Calculations on MgBeSiO₄ (#82) with DFT-r2SCAN yield a net magnetic moment μ of 0.00 μB per atom.